DFT results

diamond cubic Si, complex of substitutional platinum and substitutional tin, net magnetization 0 μB (q = +2), 1 μB (q = +1); HSE06 hybrid DFT; generalized coordinate change ΔQ, charge states +2/+1 2.57 amu^½ Å; peak atomic displacement for the +2/+1 charge-state pair 0.13 angstrom